Computed values

When HgCuTeI [Pna21, #33] is calculated with r2SCAN, the volume is 31.7 Å³/atom. We ran r2SCAN on SnGa3Sr2(110) [Fmmm, #69] and found that its work function is 3.14 eV. We ran r2SCAN on Al4FeLa [Pmma, #51] and found that its density is 4.53 g/cm³, its energy above competing phases is 28 meV/atom, its cohesive energy is 4.21 eV/atom and its states at Fermi level is 0.36 per eV per atom. We ran r²SCAN, for the best-conducting or the mean polarisation on PbCdCa [P-62m, #189] (remark: above a zero of ε1 at 0.34 eV that is too damped to count) and found that its energy of the lowest plasmon for the best-conducting or the mean polarisation is 10.64 eV. We ran isotropic Eliashberg theory in PBEsol on Rh5La7 [Cm, #8] and found that its superconducting temperature by isotropic Eliashberg theory is 1.5 K. We ran strained cells' levels (r²SCAN, without spin-orbit coupling) on Sn3SrSe4 [Pm, #6] and found that its holes' deformation potential is 2.6 eV. We ran HSE06 on Hf2ThN4 [Cmcm, #63] and found that its free path beyond which half of the heat is carried at 300 K by the Boltzmann equation in HSE06 is 19.7 nm and its share of the heat-carrying phonons' scattering that is by four-phonon collisions at 300 K by the Boltzmann equation in HSE06 is 11.0 %. We ran r2SCAN on the (015) surface of VW2B4 [Immm] and found that its work function is 4.73 eV.